Simulation summary

formula, symmetry, theory, remark, mixing enthalpy with respect to Amm2 In3AlP4 and Amm2 Ga3AlP4 [meV per atom]
In2GaAlP4, "Pm, monoclinic", SCAN, doubtful: it includes the strain energy of another functional's geometry, 19.76